[DFT-r2SCAN] LuTaN₂O (space group Fmm2): formation energy = -2.1 eV/atom
[DFT-r2SCAN] Mn₃Pb (space group P6₃/mmc): density of states within about 0.2 eV of the Fermi level = 0.694 states/eV per atom, spin polarisation near the Fermi level = -55.27 %, largest spin moment on one atom = 4.051 μB
[DFT-HSE06] MgZn₄Se₂Te₃ (space group I4̄m2), +2.4% uniaxial deformation along [001], cell otherwise fixed: calculated smallest direct gap = 1.958 eV, energy relative to the unstrained cell = 3.289 meV/atom, uniaxial stress, positive in tension = 1.595 GPa
[PET-OMAD-S (machine-learned potential)] InAl2P2Sb (space group P3m1), +3.6% biaxial strain in the (0001) plane, other dimensions held: energy relative to the unstrained cell = 26.25 meV/atom, mean in-plane stress, positive in tension = 4.463 GPa
[DFT-HSE06] Sc2IrCu (space group Fm-3m), +1.6% biaxial strain in the (110) plane: calculated band gap = 0.0 eV
[DFT-PBEsol] SrCu2O3 (space group Pmmn): density of states within about 0.4 eV of the Fermi level = 0.301 states/eV per atom
[DFT (LDA)] NaLi₃Br₄ (space group Pm3̄m): mean electron effective mass = 0.32 m_e
[DFT-PBEsol] Ge₂N₂O (space group Cmc2₁), (001)-plane biaxial strain: +1.6%, cell clamped out of plane: energy relative to the unstrained cell = 4.564 meV/atom, mean in-plane stress, positive in tension = 3.297 GPa
[DFT-PBEsol] Cu₁₀InSn (space group C2/m), (010)-plane biaxial strain: -2.4%, cell clamped out of plane: energy relative to the unstrained cell = 15.95 meV/atom, mean in-plane stress, positive in tension = -8.613 GPa
[MN15-L] In₂Al₃Sb₄As (space group R3m): hole mass (harmonic mean over directions) = 0.163 m_e
[DFT-PBEsol] CaZn₂P₂ (space group P3̄m1), biaxially strained by +1.5% in the (0001) plane (remark: without LO-TO splitting): highest zone-center phonon frequency = 294 cm-1
[DFT-r2SCAN] SrZn₂GeP (space group I4mm): volume = 21 Å³/atom